Computed values

According to DFT-PBEsol, BaAlGaSe4 [Ama2] has a heat of formation of -1.18 eV/atom. According to DFT-r2SCAN, the (100) surface of MgPd8 [I4/mmm] (16.5 Å film) has a density of states N(E) averaged over approximately EF ± 0.2 eV of 1.242 states/eV per atom. At the DFT-PBEsol level, a neutral vacant O site (Va_O) (2-fold site) in K₂Hg₂SO₃Cl₄ [P2₁/m, monoclinic] (vs. pure elements, 24 atoms/cell) shows an E_form of 2.52 eV. At the DFT-HSE06 level, Na₂CaSnBr₆ [R3, rhombohedral] shows a computed largest energy gap near the Fermi level of 4.246 eV and a computed HOMO-LUMO gap of 4.246 eV. According to r2SCAN+rVV10, KInCl₃ [R-3, rhombohedral] has a heat of formation of -1.71 eV/atom. At the r2SCAN+rVV10 level, O substituting for N (next to 3 Ta and 3 V) in Ta2NbVN4 [P-6m2] (1 in 16) shows a substitutional energy of -1.09 eV. At the DFT-HSE06 level, GaAl₃N₂SbAs [Cm, monoclinic] (remark: doubtful: it includes the strain energy of another functional's geometry) shows a ΔH_mix relative to GaAl₃N₂Sb₂ (Cmm2) and GaAl₃N₂As₂ (Cmm2) of 58.71 meV/atom. At the PBEsol+DMFT level, MoMn₂B₄ [Immm, orthorhombic] shows a largest local d moment surviving at long times in the paramagnet of 1.289 μB, a largest unscreened (instantaneous) d-shell local moment of 2.229 μB and a QP mass enhancement of 3.126. According to DFT (LDA), a neutral vacant Ag site (Va_Ag) in La₅Ag₂Zn [I4/mcm, tetragonal] (vs. pure elements, 32 atoms/cell) (remark: doubtful: it includes the strain energy of another functional's geometry) has an E_form of 1.20 eV. At the DFT (LDA) level, a neutral vacant N site (Va_N) (site 2 of 3) in AlB₃N₃As [Pm, monoclinic] (vs. pure elements, 32 atoms/cell) shows an E_form of 4.31 eV. At the DFT-HSE06 level, a two-dimensional (2D) nanosheet of ordered MoSe₀.₅Te₁.₅ [P2/m, monoclinic] (4-layer slab) shows a CBM depth below vacuum of 4.05 eV. According to HSE06+D3(BJ), H3CdSBr3 [P1] has a computed band-gap energy of 3.64 eV. According to DFT-PBEsol, FeAsO4 [Pmn21] (remark: not the ground state) has a net magnetization of 0.83 Bohr magnetons per atom. At the r2SCAN+D3(BJ) level, Hf incorporated on the Ti sublattice (Hf_Ti) (next to 8 Ru) in Ti₄MoRu₃ [P4/mmm, tetragonal] (substitution level 1/16) shows a substitutional energy of 0.22 eV. At the rev-vdW-DF2 level, a two-dimensional (2D) nanosheet of HfZrSSe₃ [Cm, monoclinic] (2-layer slab) shows a CBM depth below vacuum of 5.40 eV. According to mTASK, AgZnGaTe₃(010) [Cm, monoclinic] (4.3 Å thick) has a CBM depth below vacuum of 2.51 eV. According to DFT-PBEsol, a neutral vacant La site (Va_La) in KLaFe₂O₆ [P4/mmm, tetragonal] (40-atom supercell) (remark: doubtful) has a net spin magnetization integrated over the cell of 26.33 μB. At the DFT-PBEsol level, a neutral Y interstitial (Yᵢ) in Y₂ScGaN₄ [C2/m, monoclinic] (vs. pure elements, 32 atoms/cell) shows an E_form of 3.37 eV. At the DFT-r2SCAN level, N incorporated on the C sublattice (N_C) (site 4 of 4) in GeSi₃C₃Sn [C2, monoclinic] (substitution level 1/12) (remark: doubtful: a label or description may not fit the structure that was computed) shows a mean distance between the dopant and its 4 nearest neighbours of 2.131 Å. At the DFT-r2SCAN level, V₂Pd₃ [I4/mmm, tetragonal] shows a unit-cell parameter a of 2.694 Å and a lattice constant c of 19.40 Å. At the DFT-PBEsol level, MgMnSi [P4/nmm, tetragonal] shows a transverse elastic wave velocity in the polycrystal of 3.707 km s⁻¹ and a Debye characteristic temperature from elastic data of 496.9 K. At the DFT-HSE06 level, orthorhombic PdSn(110) (8.3 Å thick) shows a WF of 4.35 eV. At the DFT-PBEsol level, Hf₄SbAsP₂ [P-6m2, hexagonal] shows an elastic stiffness c33 of 234.2 GPa, an elastic stiffness c44 of 132.9 GPa, a νH of 0.257, a longitudinal wave speed cL in a polycrystal of 4.831 km s⁻¹, a transverse elastic wave velocity in the polycrystal of 2.761 km s⁻¹ and a Debye characteristic temperature from elastic data of 341.6 K. According to rSCAN, a neutral C vacancy (site 3 of 6) in PbSi2C3 [P3m1] (36-atom cell, from the pure elements) (remark: doubtful: it includes the strain energy of another functional's geometry) has an E_form of -1.34 eV.